Computed values

DFT (r2SCAN) run on T′-Nd2CuO4 [I4/mmm], (001) surface, ending in half a plane of CuO2 over Nd finished: specific surface energy = 1.3 J/m²
r2SCAN+rVV10 run on Ni5AsTe2 [I4/mmm], (001) face, Te-terminated, with 2 Ni beneath finished: specific surface energy = 0.2 J/m²
r2SCAN+rVV10 run on hafnium pentatelluride [Cmcm], (010) face, terminated by 2 Te, with Te beneath finished: specific surface energy = 0.1 J/m²
DFT (r2SCAN) run on magnesium gallium oxide [P4122], (100) face, terminated by half a layer of Ga2O4, with MgGa3O4 beneath finished: specific surface energy = 1.9 J/m²
DFT (r2SCAN) run on IrPtSr2O6 [C2/m], (100) face, Sr-terminated, with O beneath finished: specific surface energy = 1.3 J/m²
DFT (r2SCAN) run on rubidium ruthenate(VI) [Pnma], (101) face, terminated by half a layer of O, with half a layer of O and RuO2 beneath finished: specific surface energy = 0.3 J/m²
DFT (r2SCAN) run on HoCuSi [P63/mmc], (10-12) surface, ending in CuSi over 2 Ho finished: specific surface energy = 1.4 J/m²
DFT (r2SCAN) run on ZnGdAsO [P4/nmm], (102) face, ZnO-terminated, with As beneath finished: specific surface energy = 0.7 J/m²